{"compound": "gas-phase dissociation NEt → H2CN + CH3", "system": "parent molecule: ethylnitrene", "method": "PBE0-D3(BJ)//ωB97X-D3(BJ)", "remark": "not checked against measurements", "bond dissociation energy at 0 K [eV]": 1.08}
{"compound": "dissociation of MoCl₂Br₃ into MoClBr₃ and Cl in the gas phase", "method": "CCSD(T)//ωB97X-D3(BJ)", "remark": "not checked against measurements; some of this molecule's thresholds have a large triples correction", "bond dissociation energy at 0 K [eV]": 1.85}